Simulation summary

[r²SCAN] CuAl in C2/m, exchange of a host Cu atom with a neighboring Cu vacancy, 2.63 Å hop, Δr = (-0.15, 0, -0.47) in fractional coordinates of the cell with β = 125°, Cu 4i site (NN Al, 2.38 Å) → Cu 4i site (NN Al, 2.49 Å) (remark: not checked against measurements): energy barrier Eb = 1.06 eV, reverse migration barrier = 0.86 eV